Compound & Symmetry & System & Functional & Remark & Result \\
\hline
Y$_{2}$ZnAl$_{3}$ intermetallic & P3m1 & on the lattice of Y2ZnGa3 & r2SCAN meta-GGA & - & c-axis resistivity–mean free path product 13.99 10⁻¹⁶ Ω m² \\
Pb$_{3}$GeSe$_{4}$ & R-3m & - & GGA-PBEsol & without LO-TO splitting & highest phonon wavenumber at q = 0 (without LO–TO splitting) 166 cm-1 \\